First-principles data

Crystal  Space group  System  Functional  Remark  Result
Ti2PtNiGe2  P-4m2  -  PET-OMat-S (machine-learned potential)  -  compression modulus 142 GPa
Al<sub>3</sub>PAs<sub>2</sub>  I-4m2, tetragonal  -  TASK  -  theoretical direct gap E<sub>g</sub>,dir 2.825 eV
TiMo<sub>2</sub>  Cmcm, orthorhombic  -  SCAN  -  average DOS within approximately ±0.2 eV of the Fermi level 0.836 states/eV per atom
In<sub>4</sub>PN<sub>2</sub>Sb  Pm, monoclinic  -  DFT (r2SCAN)  -  average DOS within approximately ±0.4 eV of the Fermi level 0.143 states/eV per atom; maximum phonon frequency at Γ (simulation cell) 495.6 cm^-1; ΔE<sub>mix</sub> vs. Pmm2 In<sub>4</sub>N<sub>3</sub>Sb and Pmm2 In<sub>4</sub>P<sub>3</sub>Sb 29.54 meV/atom
Hf<sub>2</sub>ZrS<sub>4</sub>Te<sub>2</sub>  P3m1, trigonal  -  optB88-vdW  -  average DOS within approximately ±0.2 eV of the Fermi level 0.243 states/eV per atom
PbHg5S2Te4  P3m1  on the lattice of CdHg5S2Te4  MACE-MPA-0 (machine-learned potential)  without LO-TO splitting  maximum zone-center phonon frequency (no LO-TO splitting) 241 cm^-1
Mg2ScSn  P4/mmm  -  BEEF-vdW  -  elastic stiffness constant C<sub>13</sub> 26.81 GPa; elastic stiffness constant C<sub>33</sub> 100.2 GPa; elastic stiffness constant C<sub>44</sub> 46.56 GPa; Poisson's ratio ν<sub>H</sub> in the Hill approximation 0.202; longitudinal sound velocity v<sub>l</sub> (polycrystalline) 5.256 km/s; transverse acoustic velocity v<sub>T</sub> in polycrystalline form 3.211 km/s
TaAg<sub>2</sub>Ga<sub>3</sub>  P4mm, tetragonal  -  DFT (r2SCAN)  -  volume per atom 17.0 A^3/atom